Computed values

r2SCAN molecular dynamics run on cubic ordered Si0.5Ge0.5 (space group F-43m), Ge knock-on, 17.2 eV transferred to an atom coordinated to 4 Si, single event, 144 atoms per cell, 0 K, initial momentum along [-0.08 -1 -0.75], 33° off the direction to a bonded atom, Ge lying 3.9 Å downrange at a lateral offset of 0.6 Å finished: potential energy relative to the perfect crystal at 6.34 fs = 1.21 eV, potential energy relative to the perfect crystal at 8.07 fs = 1.93 eV, potential energy relative to the perfect crystal at 11.67 fs = 3.56 eV, potential energy relative to the perfect crystal at 17.68 fs = 4.66 eV, potential energy relative to the perfect crystal at 26.45 fs = 4.96 eV, potential energy relative to the perfect crystal at 39.77 fs = 7.91 eV
HSE06 on r2SCAN geometries run on cubic magnesium monoxide (MgO) (space group Fm-3m), O knock-on, 6-fold coordinated by Mg, 184 atoms in the cell, 0 K, knock-on direction ≈3° from [100] and 3° from an outward bond vector, Mg atom 2.1 Å ahead and 0.1 Å off that line, one run with recoil energy 106 eV (remark: not checked against measurements) finished: trajectory's peak potential energy above that of the defect-free crystal = 65.83 eV
HSE06 on r2SCAN geometries run on trisilicon tetranitride (Si3N4), N knock-on, β-Si3N4, PKA on a threefold axis and bonded to 3 Si, 182-atom supercell, 0 K, recoil direction ~3° from [-1010], 50° from the direction to a bonded neighbor, impact parameter 1.3 Å with the Si atom 1.1 Å ahead, single trajectory, recoil energy 14.3 eV (remark: not checked against measurements) finished: trajectory's peak potential energy above that of the defect-free crystal = 12.44 eV
r2SCAN molecular dynamics run on aluminum(III) oxide (Al2O3), Al knock-on, corundum-type, 6-fold O coordination, 190-atom cell, T = 0 K, single 81 eV recoil event along [1 -0.12 -0.88 -0.05], 38° from the vector to a bonded neighbor, aimed to pass 0.8 Å from the Al atom 2.7 Å ahead finished: potential energy relative to the perfect crystal at 407.78 fs = 21.96 eV
r2SCAN molecular dynamics run on hexagonal carborundum (SiC) (space group P6_3mc), Si knock-on, single 51.4 eV recoil event, 4H structure, one of the nonequivalent lattice sites, 4-fold coordinated by C, 192-atom simulation cell, T = 0 K, initial velocity along [0.83 -1 0.17 -0.06] at 51° to a nearest-neighbor direction, aimed 0.6 Å wide of the C atom 3.6 Å ahead finished: potential energy relative to the perfect crystal at 36.64 fs = 37.00 eV, potential energy relative to the perfect crystal at 55.07 fs = 38.96 eV, potential energy relative to the perfect crystal at 82.13 fs = 35.10 eV, potential energy relative to the perfect crystal at 123.72 fs = 33.57 eV, potential energy relative to the perfect crystal at 185.9 fs = 29.98 eV, potential energy relative to the perfect crystal at 276.83 fs = 25.45 eV
r2SCAN molecular dynamics run on hexagonal aluminium nitride (AlN) (space group P6_3mc), Al knock-on, hexagonal wurtzite lattice, struck atom bound to 4 nitrogen atoms, cell of 192 atoms at 0 K, knocked away from one of them at roughly 3° to the bond line, 67° from heading straight for a bonded atom and 72° from the hexagonal axis, initial line of flight missing the aluminum atom 4.2 Å ahead by 1.3 Å, a single recoil of 29.7 eV finished: potential energy relative to the perfect crystal at 37.07 fs = 18.83 eV, potential energy relative to the perfect crystal at 54.05 fs = 21.65 eV, potential energy relative to the perfect crystal at 81.15 fs = 22.39 eV, potential energy relative to the perfect crystal at 120.1 fs = 21.20 eV, potential energy relative to the perfect crystal at 180.5 fs = 18.57 eV, potential energy relative to the perfect crystal at 271.73 fs = 17.12 eV
r²SCAN run on hafnium(IV) oxide (HfO2), O knock-on, monoclinic baddeleyite structure, axes a < b < c, β = 99°, bonded to 4 Hf, 192-atom cell at 0 K, kicked along [0.99 -1 -0.94], 71° from pointing at a bonded neighbour, on a line that passes 0.1 Å from the O atom 3.6 Å ahead, one trajectory after a recoil of 14.3 eV (remark: not checked against measurements; may be off, as a trajectory didn't conserve energy well) finished: trajectory's peak potential energy above that of the defect-free crystal = 11.63 eV
r2SCAN molecular dynamics run on cubic germanium (Ge) (space group Fd-3m), Ge knock-on, E_PKA = 13.1 eV, one run, T = 0 K, 144 atoms, CN = 4 (Ge), initial velocity along [-1 -0.48 0.9], 16° off the PKA→bonded neighbor vector, impact parameter b = 0.7 Å to Ge 2.4 Å ahead finished: potential energy relative to the perfect crystal at 59.84 fs = 5.90 eV, potential energy relative to the perfect crystal at 91.49 fs = 9.26 eV, potential energy relative to the perfect crystal at 134.33 fs = 10.59 eV, potential energy relative to the perfect crystal at 201.83 fs = 11.19 eV, potential energy relative to the perfect crystal at 301.31 fs = 8.21 eV, potential energy relative to the perfect crystal at 443.45 fs = 8.92 eV